Simulation summary

| formula | space group | system | theory | remark | energy of formation [eV] |
|---|---|---|---|---|---|
| SnSi7C8 | Pm | neutral H interstitial, 32-atom cell, from the pure elements | MACE-MPA-0 (machine-learned potential) | - | 1.32 |
| Cd6SSe5 | #146 | neutral vacant Cd site (site 4 of 4), 24-atom supercell, elemental reference states | r²SCAN+D4 | doubtful: it includes the strain energy of another functional's geometry | 4.11 |
| 2H-SiC | - | neutral vacant Si site, 48-atom supercell, C-rich conditions | DFT-LDA | doubtful: it includes the strain energy of another functional's geometry | 8.02 |
| ThPt2Si2 | #129 | neutral Si interstitial, 30-atom supercell, elemental reference states | MACE-MPA-0 (machine-learned potential) | - | 2.90 |
| HfZrN2I2 | R3m | neutral Zr vacancy, 24-atom cell, from the pure elements | DFT (PBEsol) | doubtful: it includes the strain energy of another functional's geometry | 9.48 |
| ScZnInO4 | Imma | neutral O vacancy (next to 2 In, 1 Sc and 1 Zn), 28-atom cell, from the pure elements | MACE-MPA-0 (machine-learned potential) | - | 4.90 |
| rock-salt MgS | Fm-3m | neutral S vacancy, 32-atom cell, S-rich | WC | doubtful: it includes the strain energy of another functional's geometry | 4.35 |
| WMoS2Te2 | #156 | neutral W-on-Mo antisite, 24-atom supercell, elemental reference states | LAK | doubtful: it includes the strain energy of another functional's geometry | 0.50 |